A C atom (in C3H9OSi; bonded to 3 H and Si; one of 2 alike) of the adsorbed product of the step O-SiMe3* + H2O2 → O-SiMe2(OMe)* + H2O (earlier: SiMe3(NMe2) binds at O-H and loses NMe2 as HNMe2) on OH-terminated α-cristobalite SiO2(101) bearing 4.9 single Si–OH groups per square nanometer (adsorption density 0.61 nm⁻²) was studied in r2SCAN ΔSCF on r2SCAN+rVV10 geometries (remark: not checked against measurements; the product may have lower forms), where its E_B(C 1s) − E_B(C 1s of C bonded to 3 H and one Si in SiMe3(NMe2) gas) equals 0.17 eV, its initial-state contribution to the C 1s core-level shift relative to C bonded to 3 H and Si in gas-phase SiMe3(NMe2) equals 0.69 eV and its relaxation contribution to the C 1s XPS chemical shift (referenced to C with 3 H and one Si as bonded neighbors in TMSDMA vapor) equals -0.52 eV. Within r²SCAN, H at an interstitial site in o-HfO2 in #29 (C1 geometry, q = +1) is found to have a H-O bond distance at the defect site of 0.974 angstrom, a d(H···O) from the defect H to the closest acceptor it faces of 1.967 angstrom and a net integrated spin magnetization of 0 Bohr magnetons. substitutional N on the O site in amorphous In-Ga-O (In:Ga = 1:5) (O site originally coordinated by two Ga (1.85, 1.86 Å) and one In (2.18 Å), Fermi level at the CBM, referenced to ½N2 and ½O2) was studied in DD-PBE0 (remark: a learned potential made the glass; not checked against measurements, and a related check on crystals missed; a single hole may be bound too weakly; one site in one model), where its formation energy at charge 0 equals 4.48 eV. the first transition state in SiO2 hydrolysis in liquid water, modeled as Si-O bond breaking in the SiF3-OSi(OH)2F cluster (3 further explicit waters, in pure water, associative path; at this point: Si-O forms) was studied in ωB97M-V/SMD//B3LYP-D4, where its Wiberg bond index (WBI) for the Si-O bond to the departing group equals 0.74, its IAO charge on the central Si atom equals 2.09 e, its IAO charge q(O) of the leaving atom equals -1.02 e and its Wiberg index for the partially formed Si-O bond equals 0.23. Within ωB97X-D3(BJ), the gas-phase formation of AlH(C2H5)(CH3) and Zn(C2H5)(CH3) from AlH(CH3)2 and Zn(C2H5)2 via ligand exchange is found to have a transition-state entropy at 298 K and 1 bar (relative to the separated reactants, singlet path) of -189.0 J/(mol K) and a zero-point contribution to the transition-state enthalpy (relative to the separated reactants, singlet path) of 5.7 kJ/mol. Pd3Tl2Se2 in R-3m (r2SCAN structure) was studied in LAK + Boltzmann transport with a constant relaxation time (remark: the same calculation in r2SCAN missed its lab check on Hall coefficients for a constant mean free path), where its ordinary low-field Hall coefficient R_H for B ∥ a at 295 K (negative for electrons) equals -5.84 ×10⁻¹⁰ m³/C, its R_H (ordinary, B → 0, B ∥ c, T = 295 K, negative if electron-like) equals -1.65 ×10⁻¹⁰ m³/C and its orientationally averaged weak-field ordinary Hall coefficient at 295 K equals -4.44 ×10⁻¹⁰ m³/C. single Co adatom on a free-standing pristine 1T-SnS2 monolayer was studied in HSE06+rVV10 on r2SCAN+rVV10 geometries (remark: the same calculation in r2SCAN+rVV10 missed its lab check), where its adsorption energy at the most stable site, relative to the isolated atom (positive = bound) equals 2.92 eV and its relative energy of the permeation transition state (reference: isolated atom) equals -0.60 eV. gaseous MoCp(allyl)(CO) (name: (allyl)(carbonyl)(cyclopentadienyl)molybdenum) was studied in PBE0-D3(BJ)//ωB97X-D3(BJ) (remark: not checked against measurements; a ground state's spin is unsure), where its IE_v equals 6.84 eV, its AIE equals 6.23 eV, its vertical electron affinity (VEA) equals 0.96 eV and its EA_adiab equals 1.31 eV.